TASK on r²SCAN geometries gives 4H-SiC (P63mc) doped with selenium to 1.3×10²¹ cm⁻³ (2.78% of the silicon sites) (periodically repeated neutral dopants, k site coordinated by 4 C, r2SCAN lattice constants of the pristine host, site symmetry 3m, no SOC) (remark: not checked against measurements; another form is close in energy, and other methods may prefer it) a Ē(Se p, CB) − E$_{VBM}$ of 3.53 eV, a bottom of the Se p level in the conduction band (above the valence band edge) of 3.10 eV, a maximum energy of the Se p level in the conduction band, relative to the valence band maximum of 3.95 eV, a fractional occupation of the Se p level in the CB of 0.0 % and a share on Se of the Se p level in the conduction band of 29 %.